Simulation summary

| Compound | Case | Method | Remark | E_removal (neutral Cl to infinite separation, unrelaxed) [eV] |
|---|---|---|---|---|
| Si(100)-(2×1):H surface (one H per dimer atom) after substitution of Cl for H at 5.1 sites/nm² | recoil ejection of Cl from the surface, 1.18 nm² slab at 0 K, outermost Cl launched along the outward normal, 1 bond to substrate Si | RPBE on r2SCAN geometries | the same calculation in r2SCAN missed its lab check on differences between elements' cohesive energies | 3.82 |